DFT results

Compound & Space group & System & Functional & Remark & Result \\
\hline
amorphous In-Ga-Zn-O (In:Ga:Zn = 3:2:1) & - & O atom (bonded to 1 In, 2 Ga and 1 Zn at 1.89 to 2.56 Å), defect-free, melt-quenched sample 1 & LAK on r2SCAN geometries & such values missed their lab check; a learned potential made the glass & quadrupole coupling C_Q of ¹⁷O 4.34 MHz \\
MoOCl4 adsorbed on bare anatase TiO2(101) & - & coverage 0.86 per nm², intact & ωB97M-V//r2SCAN+rVV10 & not checked against measurements; partly dissociated, with a bond stretched by over 18%; at best metastable, as a reacted form is lower in r2SCAN+rVV10 & adsorption energy (negative if bound) -1.68 eV \\
O vacancy near the amorphous HfO$_{2}$/amorphous In$_{2}$O$_{3}$ interface & - & 6.5 Å into the amorphous In2O3 from interface 1, total charge 0, reaction: the O vacancy + H2 → 2 H on its cations & r²SCAN & one path at one site in one model; more than one step, with one saddle converged; not checked against measurements & reverse barrier 0.71 eV \\
interstitial H in a stack of monoclinic HfO$_{2}$(010) between TiN(001) electrodes with 7.5 extra O per nm² & - & interface 1, 2.1 Å from the electrode's surface plane, 9.4×10¹³ /cm² & LAK & one site in one model & number of Bader electrons that the electrode gains from the defect 0.44; Bader charge of the H atom 0.64 e \\
zinc blende AlN doped with 16.7% Sc on the cation sites & - & zero pressure, one Al$_{40}$Sc$_{8}$N$_{48}$ SQS & HSE06 on r2SCAN+rVV10 geometries & not checked against measurements & energy relative to the wurtzite phase 99.4 meV per formula unit \\
loss of one I atom from adsorbed SiI$_{3}$CH$_{2}$CHCH$_{2}$ to the surface, forming SiI$_{2}$CH$_{2}$CHCH$_{2}$* and I*, on Si-terminated CoSi$_{2}$(111) & - & - & rev-vdW-DF2 & not checked against measurements & reaction energy (each species adsorbed separately) -1.53 eV \\
O vacancy with added H near the amorphous Al$_{2}$O$_{3}$/amorphous In$_{3}$GaZn$_{2}$O$_{8}$ interface & - & depth in a-In$_{3}$GaZn$_{2}$O$_{8}$ = 6.7 Å, relative to interface 2 & HISS & one site in one model; shallow levels aren't counted; the passivant doesn't stay bonded at the defect; includes a wider rearrangement of the stack & stable charge across the gap of amorphous In3GaZn2O8 3 e \\
amorphous Ga-Zn-O with Ga:Zn = 5:1 & - & O atom (bonded to 3 Ga; 3.36 Å from the defect) at interstitial H (charge +1; as a hydroxyl; nearest metals Ga at 2.3 Å, Ga at 2.4 Å, Zn at 2.4 Å, Ga at 2.7 Å and Ga at 2.8 Å) & HSE06 on r2SCAN geometries & such values missed their lab check; a learned potential made the glass & quadrupole coupling C_Q of ¹⁷O 3.53 MHz \\
gas-phase reaction InCp3 + H2O → InCp2(OH) + CpH & - & - & r2SCAN-D4//PBE0-D3(BJ) & not checked against measurements; the saddle lies below the separated products; the barrier from the reactants' complex may be much higher & activation enthalpy at 298 K (one step, from separated reactants) -0.8 kJ/mol \\
gas-phase reaction BF3 + NH3 → BF2(NH2) + HF & - & - & PBE0-D3(BJ) & - & magnitude of the transition state's imaginary frequency 892 cm-1; N-H distance in the transition state (breaking bond) 1.355 Å; B-F distance in the transition state (breaking bond) 1.796 Å; F-H distance in the transition state (forming bond) 1.100 Å; B-N distance in the transition state (forming bond) 1.513 Å \\
amorphous In-Zn-O with In:Zn = 1:3 & - & Zn atom (bonded to 4 O at 1.92 to 2.15 Å), defect-free, melt-quenched sample 3 & r²SCAN & such values missed their lab check; a learned potential made the glass & quadrupole coupling C_Q of ⁶⁷Zn -25.1 MHz; field-gradient asymmetry η 0.67 \\
Si–N bond cleavage by F⁻ in the silicon nitride cluster model Si(NH$_{2}$)$_{3}$-NHSiH$_{3}$ in aqueous solution & - & explicit solvation by 3 further H2O, 1 mol dm⁻³ etchant, by an associative mechanism & r2SCAN-D4/SMD//B3LYP-D4 & this method missed its lab check & Gibbs energy of the product complex relative to the separated reactants (25 °C) -1.4 kJ/mol \\
amorphous InGaZnO4 of low density (4.75 g/cm³) & - & Zn atom (bonded to 4 O at 1.92 to 2.15 Å), defect-free, quenched sample 7 & r2SCAN with semicore states & such values missed their lab check; a learned potential made the glass & quadrupole coupling C_Q of ⁶⁷Zn 27.4 MHz \\
otherwise H-passivated 4H-SiC(000$\bar{1}$) surface with bilayer-high steps & - & reaction BH3(g) → BH2* + H* (dissociative adsorption; BH2 goes to the C atom and H to the Si atom) at an atom of a step's edge and the lower terrace's nearest (bare Si and bare C), 2.62 nm² surface cell & r2SCAN+rVV10 & not checked against measurements & reaction energy (from the separated reactants to the product) -3.78 eV \\
CH$_{2}$CHCH$_{2}$ overlayer on Co(0001) & - & surface cell area 0.85 nm² & rev-vdW-DF2 & - & work function (1.2 per nm²) 4.36 eV; mean Bader charge per adsorbate (1.2 per nm²) -0.52 e; work function (2.4 per nm²) 3.80 eV; mean Bader charge per adsorbate (2.4 per nm²) -0.58 e; work function (3.5 per nm²) 3.44 eV; mean Bader charge per adsorbate (3.5 per nm²) -0.62 e \\
single gas-phase pair of neutral Ga and Re atoms & - & lowest electronic state identified & scalar-relativistic r2SCAN & - & energy of the next electron configuration found above the lowest (2.2 Å apart) 0.21 eV \\
wurtzite aluminum nitride & P6$_{3}$mc, #186 & point defect $\mathrm{K_{Al}}$, charge state -2 & HSE & - & on-site force constant of K (softest direction) 11.4 eV/Å²; on-site force constant of K (intermediate direction) 11.4 eV/Å²; on-site force constant of K (stiffest direction) 11.7 eV/Å² \\
hydroxylated α-cristobalite SiO$_{2}$(101) with 4.9 single silanols per nm² & - & reaction O-H* + Ni(acac)2 → O-Ni(acac)* + Hacac (first ligand exchange), 1.63 nm² surface cell & HSE06-D3(BJ)//r2SCAN+rVV10 & r2SCAN+rVV10 missed its lab check on barriers; a spin crossing wasn't calculated & overall barrier (largest rise from any state to a later one, desorption included) 1.17 eV \\
β-silicon nitride & P6$_{3}$/m, #176 & nearest-neighbor $\mathrm{P_{Si}}$–$\mathrm{O_{N}}$ pair, charge -1, spin 1/2, on the N site with 3 Si at a mean 1.73 Å, about C1 symmetry, nucleus: N with 3 Si at 1.72 to 1.74 Å, 3.03 Å from the atom with the most spin & r2SCAN on HSE06 geometries & this charge is never the stable one & quadrupole coupling eQVzz/h of ¹⁴N -2.42 MHz; net spin on the atom (in its Voronoi cell) 0.044 electrons \\
amorphous In-Ga-Zn oxide (In:Ga:Zn = 1:1:2) & - & Ga atom (bonded to 4 O; 3.41 Å from the defect) at an O vacancy (charge 0; the missing O was bonded to 1 In and 2 Ga; nearest metals Ga at 1.5 Å, Ga at 1.6 Å, In at 2.3 Å, Zn at 3.1 Å and Ga at 3.4 Å) & HSE06 on r2SCAN geometries & such values missed their lab check; a learned potential made the glass & quadrupole coupling C_Q of ⁷¹Ga -4.3 MHz \\
Si(110) slab with one H adsorbed on each Si atom of the top layer & - & reaction Si-H* + B2H6 → Si-B2H5* + H2, 1.25 nm² supercell & ωB97M-V//r2SCAN+rVV10 & r2SCAN+rVV10 missed its lab check on barriers; a lower path may exist & activation barrier (from the adsorbed state) 2.09 eV; transition-state energy (relative to the separated reactants) 1.86 eV \\
Ta substituting for one Co atom at a depth of 3.0 Å in Co/Si-terminated CoSi(100) & - & - & BEEF-vdW on rescaled rev-vdW-DF2 geometries & the same calculation in rev-vdW-DF2 missed its lab check on pure metals; the clean slab may be magnetic & substitution energy (Ta taken from solid Ta, Co returned to ferromagnetic solid Co) 2.06 eV \\
an isolated pair of neutral Cs and Pt atoms & - & lowest electronic state found, the interaction energy over the bare nuclei's repulsion & scalar-relativistic r2SCAN & not checked against measurements & screening function (0.4 Å apart) 0.0583; screening function (0.45 Å apart) 0.0458; screening function (0.5 Å apart) 0.0368; screening function (0.6 Å apart) 0.0246; screening function (0.7 Å apart) 0.0166; screening function (0.8 Å apart) 0.0114 \\
thin melt-quenched Al$_{2}$O$_{3}$ liner on bcc Mo(100) & - & 50×10¹⁴ atoms/cm² in the layer, 2-sample average, 159 Å² lateral cell & r²SCAN & not checked against measurements; a learned potential made the layer; the bare face reconstructs in this cell & fraction of reflected electrons that keep their in-plane wavevector 0.56; fraction of electrons reflected into another band 0.43 \\
clean NiO(100) surface & - & recoil ejection of O from the surface, PKA: outermost O with 5 O–Ni bonds to the surface, direction: outward normal, cell: 1.38 nm², temperature: 0 K & RPBE on r2SCAN geometries & not checked against measurements & frozen-atom removal energy (to take neutral O far away with every atom frozen) 5.29 eV \\
Lu-substituted wurtzite Al$_{0.67}$Sc$_{0.33}$N (4.17% cation-site substitution) & - & zero pressure, one Al$_{30}$Sc$_{16}$Lu$_{2}$N$_{48}$ SQS & GGA-PBEsol & - & longitudinal sound speed along c at open circuit 7.86 km/s \\
gas-phase ion-pair formation e⁻ + Si(NH2)(NMe2) → Si(NMe2)⁺ + NH2⁻ + e⁻ & - & - & CCSD(T)//ωB97X-D3(BJ) & not checked against measurements & thermochemical threshold energy at 0 K 9.86 eV \\
amorphous In-Ga-Zn oxide (In:Ga:Zn = 1:2:1) & - & In atom (bonded to 6 O at 2.10 to 2.46 Å), defect-free, quenched sample 4 & HSE06 on r2SCAN geometries & such values missed their lab check, which had only other elements; a learned potential made the glass & quadrupole coupling C_Q of ¹¹⁵In -231 MHz \\
dissociation of adsorbed SiF$_{2}$I$_{2}$ into SiF$_{2}$I* and I* on Si-terminated t-MoSi$_{2}$(112) (tetragonal) & - & - & r2SCAN+rVV10//rev-vdW-DF2 & the same calculation in rev-vdW-DF2 missed its lab check & activation barrier from the adsorbed reactant 0.31 eV; energy of the transition state relative to the gas-phase reactant -0.25 eV \\
oxygen vacancy in amorphous indium–gallium–zinc oxide (In:Ga:Zn atomic ratio 1:4:1) & - & averaged over sites, Fermi level at E$_{C}$, chemical potential from ½O$_{2}$ & HSE06 (relaxed in HSE06) & a learned potential made the glass; not checked against measurements; some of its traps are shallow in r2SCAN, and may ionise in a larger cell & formation energy (charge 0) 3.70 eV \\
IrCl(CO)$_{3}$ + Si → Ir(CO)$_{3}$ + SiCl reaction with all species adsorbed on Ir(111) & - & - & harmonic transition-state theory on r2SCAN+rVV10//rev-vdW-DF2 & the same calculation in rev-vdW-DF2 missed its lab check on barriers & log10 of the forward rate constant in s⁻¹ (200 °C, per site at unit coverages) 7.2; log10 of the forward rate constant in s⁻¹ (300 °C, per site at unit coverages) 8.2; log10 of the forward rate constant in s⁻¹ (400 °C, per site at unit coverages) 8.9; log10 of the backward rate constant in s⁻¹ (300 °C, per site at unit coverages) 1.7 \\
capture of a free electron by vapor-phase Sn(SiCl$_{3}$)Cl$_{3}$ with dissociation to SnCl$_{3}$⁻ + SiCl$_{3}$ & - & - & ωB97M-V//ωB97X-D3(BJ) & not checked against measurements & thermochemical threshold energy at 0 K -1.46 eV \\